Calculated properties

We ran DFT-HSE06 on In2AlAsSb2 [I-4m2] (+1.5% biaxial strain in the (001) plane) and found that its computed lowest direct band-gap energy E$_{dir}$ is 0.607 eV.